{"compound": "an O vacancy with added N near the interface of orthorhombic Hf0.5Zr0.5O2(100) on amorphous Al2O3", "system": "0.7 Å into the amorphous Al2O3 from interface 1", "method": "HISS", "remark": "one site in one model; a metastable level in HSE06; the defect moves or rebonds away from this site; includes a wider rearrangement of the stack; the same calculation in HSE06 missed its lab check", "(+3/+2) charge transition level above the VBM of orthorhombic Hf0.5Zr0.5O2 [eV]": 2.06, "(+1/0) charge transition level above the VBM of orthorhombic Hf0.5Zr0.5O2 [eV]": 3.43}
{"compound": "O vacancy with 2 N in place of 2 O beside it near the interface of orthorhombic Hf0.5Zr0.5O2(100) on amorphous SiO2", "system": "0.3 Å into the orthorhombic Hf0.5Zr0.5O2 from interface 1", "method": "r²SCAN", "remark": "one site in one model; the defect moves or rebonds away from this site; includes a wider rearrangement of the stack; the same calculation in HSE06 missed its lab check", "(+5/+3) charge transition level above the VBM of orthorhombic Hf0.5Zr0.5O2 [eV]": 0.86, "(+3/0) charge transition level above the VBM of orthorhombic Hf0.5Zr0.5O2 [eV]": 1.01, "(0/-2) charge transition level above the VBM of orthorhombic Hf0.5Zr0.5O2 [eV]": 4.45}